Computed values

Formula; Symmetry; Case; Functional; Remark; Result
silanol-terminated alpha-cristobalite SiO2 (101) surface, 4.9 OH nm⁻², all single silanols; -; "etch step (*O)SiF3 + HCl(g) → *OH + SiClF3(g) (HCl breaking the last Si-O back bond; once the site has reacted with 2 HF), periodic surface cell, 1.63 nm² in area"; rev-vdW-DF2//r²SCAN+rVV10; not checked against measurements; "reactant adsorption energy before reaction (negative means binding) -0.46 eV; ΔEr from isolated reactants to desorbed products 0.36 eV; reaction energy from the separated reactants to the separated products, at the best site found 0.29 eV; ΔE_rxn (separated reactants → adsorbed products, before desorption) 0.11 eV; desorption energy (E_des) of the gas-phase product 0.26 eV"
Sn(NMe2)4 adsorbed on bare Mo(110); -; coverage 0.89 per nm², intact; r²SCAN+rVV10; "this method missed its lab check; at best metastable, as a reacted form is lower in r2SCAN+rVV10"; E_ads (negative for stable adsorption) -3.77 eV
bare TiN(100); -; "reaction SiMe3(NEt2) → C7H18NSi* + H* (by C-H scission, on the surface's metal atoms; SiMe3(NEt2) = (diethylamino)trimethylsilane), 1.16 nm² cell, gas at 10 Pa"; transition-state theory on rev-vdW-DF2//r²SCAN+rVV10; "this method missed its lab check on sticking probabilities; assumes that the H is carried off; with estimated vibrations"; "lg(r_net / s⁻¹) per site, competing pathways excluded, T = 150 °C -12.5; lg(r_net / s⁻¹) per site, competing pathways excluded, T = 250 °C -10.4; lg(r_net / s⁻¹) per site, competing pathways excluded, T = 350 °C -8.9; lg(r_net / s⁻¹) per site, competing pathways excluded, T = 450 °C -7.9"
rubidium–rhodium neutral-atom pair in isolation; -; energetically lowest electronic state obtained; scalar-relativistic r²SCAN; -; "energy of the HOMO with the atoms 1.3 Å apart -5.75 eV; energy of the HOMO with the atoms 1.4 Å apart -5.48 eV; energy of the HOMO with the atoms 1.5 Å apart -5.06 eV; energy of the HOMO with the atoms 1.6 Å apart -4.42 eV; energy of the HOMO with the atoms 1.8 Å apart -3.48 eV; energy of the HOMO with the atoms 2 Å apart -2.85 eV"
bare Ru(0001); -; "reaction AlCl3 → AlCl2* + Cl* at a full inhibitor layer of (dimethylamino)trimethylsilane (bound by SiMe3(NMe2) → SiC5H14N* + ½ H2; 1.9 per nm²), 1.57 nm² cell"; rev-vdW-DF2//r²SCAN+rVV10; "not checked against measurements; the inhibitors move aside, over an unknown barrier; the top may be a constrained point on the way into the layer"; "ETS − E(separated reactants) 0.35 eV; shift of the transition-state energy by the inhibitor, inhibited less uninhibited surface, each at its best site 2.61 eV"
monoclinic (P21/c) Hf0.5Zr0.5O2 with Ge on 6.25% of the cation sites; -; clamped to the polar phase's (001) plane at +1% biaxial strain, in its own lowest orientation, one quasi-random Hf15Zr15Ge2O64 cell; r²SCAN+rVV10; -; "ρ 7.895 g/cm³; effective polar phonon frequency 347 cm-1"
tetragonal perovskite BaTiO3; -; substitutional Ga on the Ba site (Ga_Ba); HSE; "the perfect host is probably unstable at 0 K; the host's gap is unsure; this method missed its lab check"; "(+1/-1) level relative to the valence band maximum 2.90 eV; (+1/-1) level's depth below the conduction band minimum 0.47 eV"
Al; Fm-3m, No. 225; biaxial tension, εxx = εyy, σzz = 0, z ⊥ (100); GGA-PBEsol; -; "in-plane Cauchy stress (σ1 + σ2)/2 under 9.5% biaxial strain 6.26 GPa; in-plane Cauchy stress (σ1 + σ2)/2 under 10% biaxial strain 5.89 GPa"
amorphous InGaZnO4 cooled from the melt at 270 K/ps; -; "O atom (bonded to 3 Ga and 1 Zn; to 3 Ga without the defect; 3.78 Å from the defect) at interstitial H (charge -1; as a hydroxyl; nearest metals Zn at 2.1 Å, Ga at 2.3 Å, Ga at 2.5 Å, In at 2.9 Å and In at 3.2 Å)"; HSE06 on r²SCAN geometries; "such values missed their lab check; a learned potential made the glass; metals trap two of the electrons, and in HSE06 such forms are almost never as stable as charge +1; includes a lasting rearrangement of the glass"; ¹⁷O QCC (C_Q) -3.34 MHz
a-InGaZnO (In:Ga:Zn = 3:1:1); -; "O atom (bonded to 2 In, 1 Ga and 1 Zn; 3.55 Å from the defect) at an O vacancy (charge +2; the missing O was bonded to 2 In, 1 Ga and 1 Zn; nearest metals Zn at 2.1 Å, In at 2.4 Å, Ga at 2.5 Å, In at 2.7 Å and Zn at 3.3 Å)"; HSE06 on r²SCAN geometries; "such values missed their lab check; a learned potential made the glass; includes a lasting rearrangement of the glass"; ¹⁷O QCC (C_Q) -1.84 MHz
elementary step AlCl3F* + * → AlCl2F* + Cl* on RuAl(100) with Al termination; -; -; optB88-vdW//rev-vdW-DF2; this method puts whole depositions too far uphill; ΔE of reaction with adsorbates at infinite separation 0.02 eV
P at the Σ5 (210)[001] symmetric tilt grain boundary in fcc Ir; -; one solute atom per 0.83 nm²; GGA-PBEsol; "only its sign in r2SCAN was checked against measurements; the fracture surfaces are metastable"; Rice-Wang change in work of separation per solute atom, solute left in its as-cleaved position (negative if embrittling) -1.49 eV
clean TiN(100) versus amorphous SiO2 with a surface OH density of 4.1 per nm²; -; "initial uptake of tricarbonyl(trimethylenemethane)ruthenium after the inhibitor 3-hexyne (100 Pa; a full layer wherever it stays), precursor partial pressure 10 Pa"; transition-state theory on optB88-vdW//r²SCAN+rVV10 (no better than guessing on published processes); "r2SCAN+rVV10 missed its lab check on sticking probabilities; first steps on ideal surfaces, not a film's selectivity; one patch of a glass that a learned potential made; the limits are for a further step that takes 1 s or no time; the reference surface relaxed to a lower form; the slab has a lower form; this approach missed its lab check on selectivity; uptake on TiN(100) is rough"; "lower limit of log10 of the uptake rate on TiN(100) over that on SiO2 at 150 °C -17.6; lower limit of log10 of the uptake rate on TiN(100) over that on SiO2 at 250 °C -16.7; lower limit of log10 of the uptake rate on TiN(100) over that on SiO2 at 350 °C -15.9; upper limit of the base-10 logarithm of the uptake rate on TiN(100) relative to SiO2 at 150 °C -14.9; upper limit of the base-10 logarithm of the uptake rate on TiN(100) relative to SiO2 at 250 °C -10.1; upper limit of the base-10 logarithm of the uptake rate on TiN(100) relative to SiO2 at 350 °C -6.6"
slab model of the tetragonal HfO2 (110) surface (P42/nmc, free-standing, 6 cation layers); -; top and bottom surfaces each with 2 NH3 added per 26 Å², Miller indices of the 3.6 × 3.6 × 5.2 Å cell; r²SCAN+rVV10; "not checked against measurements; the film left that phase as it relaxed, and what it became depends on the search; the phase may yet survive in DFT"; "average bond length of surface NH2 bridging 2 metal atoms 2.33 Å; average Bader charge per surface NH2 group with 2 cation neighbors -0.65 e; mean cation–NH3 bond distance for 1-fold coordinated NH3 at the surface 2.47 Å; ⟨q_Bader⟩ of μ_1-NH3 at the surface 0.03 e; mean bond distance from surface O to its 2 nearest-neighbor cations 1.99 Å; average Bader charge of 2-fold coordinated surface O -1.27 e"
Au; Fm-3m, No. 225; coherent twin boundary with (111) as the twin plane, 2% in-plane biaxial tension (strain); PBEsol on r²SCAN geometries; not checked against measurements; planar fault energy 36.5 mJ/m²
monoclinic (P21/c) HfO2 with N on 1.56% of the anion sites and F on 1.56% of the anion sites; -; stress-free, Hf32O62NF cell; GGA-PBEsol; -; "average low-frequency dielectric constant at constant strain 18.1; smallest eigenvalue of the static εr tensor at zero strain change 15.0; intermediate principal clamped static permittivity ε^S 18.8; highest principal static relative permittivity at constant strain 20.4"
cyclic adsorbate cyclo[C(CH3)CH2CH2CH2CH] on a Pt(111) slab; -; -; detailed balance with unit sticking on optB88-vdW//rev-vdW-DF2; the same calculation in rev-vdW-DF2 missed its lab check on binding energies; "log10 of the rate constant for desorption in s⁻¹ at 200 °C 1.8; log10 of the rate constant for desorption in s⁻¹ at 300 °C 4.7; log10 of the rate constant for desorption in s⁻¹ at 400 °C 6.7"
gaseous WCl5(SH); -; name: pentachloro(sulfanyl)tungsten; ωB97M-V//ωB97X-D3(BJ); not checked against measurements; "vertical ionization potential 10.04 eV; adiabatic ionisation energy 9.13 eV"
zinc-blende InP; F-43m; Li on In's site, net spin 0 μB at charge 0 and 1 μB at charge -1; DD-r²SCAN; one charge would lose its carrier to a band; "mass-weighted lattice relaxation ΔQ between the 0 and -1 charge states 11.97 amu^½ Å; largest atom displacement on changing charge state, 0/-1 0.98 Å"
a-Si2N2O surface with 1.7 NH2 nm⁻², 3.4 OH nm⁻² and 3.4 NH nm⁻²; -; reaction O-H* + MoOCl4 → O-MoOCl3* + HCl, 1.18 nm² surface unit cell, gas-phase pressure of 10 Pa; transition-state theory on rev-vdW-DF2//r²SCAN+rVV10; "this method missed its lab check on sticking probabilities; its edge-sharing tetrahedra may be unusually reactive; one patch of a glass that a learned potential made; the slab has a lower form"; "Arrhenius activation energy referenced to the adsorbed state at 250 °C 0.28 eV; log10 of the rate constant from the adsorbed state in s⁻¹ at 250 °C 8.9; log10 γ (γ = reaction probability per collision) at 250 °C -0.3"
intralayer C interstitial in free-standing monolayer 1T-HfS2; -; -; HSE; "the same atoms are lower as another defect; such sites, shapes and spins missed their lab check"; "N_↑ − N_↓ (q = 0) 0.0 Bohr magnetons; nearest-neighbor C–S distance in charge state 0 1.81 Å; net Bader charge of C in the 0 charge state -1.07 e; N_↑ − N_↓ (q = -1) 1 Bohr magnetons; nearest-neighbor C–S distance in charge state -1 1.75 Å; net Bader charge of C in the -1 charge state -1.07 e"
hydroxyl-covered wurtzite ZnO(0001) (bridging OH coverage 5.6 nm⁻²); -; (dimethylamino)trimethylsilane adsorbed, 1.08 nm² surface unit cell, gas-phase pressure of 10 Pa; transition-state theory on r²SCAN+rVV10; "not checked against measurements; includes a rearrangement of the surface; the polar slab has an unscreened field"; common logarithm of the fraction of sites occupied by the intact molecule at equilibrium at 250 °C, disregarding reactions -6.1
addition reaction WO2Cl2 + SiH2Cl2 → WO(SiH2ClO)Cl3 in the gas phase; -; -; transition-state theory with Eckart tunneling on CCSD(T)//ωB97X-D3(BJ); "not checked against measurements; may be far slower at low pressure; its basis overbinds saddles with such heavy atoms, so the barrier is probably too low"; "log10 rate constant (cm3 molecule-1 s-1, 100 °C, high-P limit) -23.1; log10 rate constant (cm3 molecule-1 s-1, 200 °C, high-P limit) -21.5; log10 rate constant (cm3 molecule-1 s-1, 300 °C, high-P limit) -20.4; log10 rate constant (cm3 molecule-1 s-1, 400 °C, high-P limit) -19.6"
ion-pair production of [CF2Cl]⁺ and [CF2Cl]⁻ from CF2ClCF2Cl by electron impact in the gas phase; -; parent molecule: 1,2-dichlorotetrafluoroethane; B2GP-PLYP-D3(BJ)//ωB97X-D3(BJ); not checked against measurements; thermodynamic threshold energy at 0 K 10.22 eV